Calculated properties

HSE run on an O vacancy with added F near the interface of amorphous SiO2 on amorphous InGaZnO4 (model 2), 1.3 Å into the amorphous InGaZnO4 from interface 2 (remark: one site in one model; a lower structure may be missing; not checked against measurements) finished: binding energy versus interstitial F 7.0 Å into amorphous InGaZnO4, positive if bound, p-type limit with E_F at the a-InGaZnO4 VBM = 1.80 eV